GAM gives the (112̄0) surface of trigonal PtAu₂ (P3̄m1) (4.3 Å film) (remark: doubtful: it includes the strain energy of another functional's geometry) a surface energy of 1.05 J/m2.
hybrid DFT (HSE06) predicts that the (100) surface of monoclinic AgCu₉ (C2/m) (16.2 Å film) (remark: doubtful: it includes the strain energy of another functional's geometry) has a surface energy of 1.48 J/m2.
DFT (r2SCAN) gives the (101) surface of tetragonal RuCuAl₄ (P4/mmm) (10.0 Å film) (remark: doubtful: it includes the strain energy of another functional's geometry) a surface energy of 1.31 J/m2.
SevenNet-l3i5 (machine-learned potential) predicts that the (110) surface of monoclinic Sr₂Sn₃O₈ (C2/m) (5.6 Å film) has a surface energy of 0.91 J/m2.
r²SCAN+rVV10 predicts that the (112̄0) surface of rhombohedral KTaO₃ (KTO) (R3̄) (8.1 Å film) has a surface energy of 0.78 J/m2.
DFT (LDA) gives the (101) surface of tetragonal Sc₄Co (I4/m) (8.9 Å film) (remark: doubtful: it includes the strain energy of another functional's geometry) a surface energy of 1.70 J/m2.
SevenNet-0 (machine-learned potential) predicts that the (010) surface of orthorhombic Ca₆Pd₅Ag (Cmmm) (7.4 Å film) has a surface energy of 0.54 J/m2.
DFT-PBEsol gives the (100) surface of tetragonal BaAgCuSb₂ (P4/nmm) (9.4 Å film) a surface energy of 0.70 J/m2.
MACE-MPA-0 (machine-learned potential) predicts that the (112̄0) surface of rhombohedral Ir₃Co₄ (R3m) (6.6 Å film) has a surface energy of 2.47 J/m2.
r²SCAN+SOC gives the (101̄0) surface of hexagonal Y₃PtIn₅ (P6̄2m) (6.4 Å film) (remark: doubtful: it includes the strain energy of another functional's geometry) a surface energy of 1.09 J/m2.
TM gives the (112̄0) surface of trigonal RbMoTeO₆ (P312) (8.0 Å film) (remark: doubtful: it includes the strain energy of another functional's geometry) a surface energy of 0.33 J/m2.
r²SCAN+D3(BJ) gives the (001) surface of monoclinic La₃InSn₃ (C2/m) (14.7 Å film) a surface energy of 0.93 J/m2.
vdW-DF3-opt1 gives the (001) surface of Au6CuAl2 (Fmmm) (18.6 Å film) (remark: doubtful: it includes the strain energy of another functional's geometry) a surface energy of 1.21 J/m2.
PET-OMAD-S (machine-learned potential) predicts that the (110) surface of La4YAu5 (P4/mmm) (5.2 Å film) has a surface energy of 0.72 J/m2.
DFT (r2SCAN) predicts that the (001) surface of monoclinic ScIrO₄ (P2₁/c) (7.0 Å film) has a surface energy of 1.36 J/m2.
DFT (r2SCAN) gives the (110) surface of tetragonal Pt₃AuZn₂ (P4/mmm) (8.0 Å film) a surface energy of 1.64 J/m2.